DFT results

We ran DFT (LDA) on Mn_Sn in rutile SnO₂ [P4₂/mnm, No. 136] (sublattice concentration 1/8) and found that its net spin moment of the cell is 3 μB and its largest spin moment on one atom is 2.666 μB.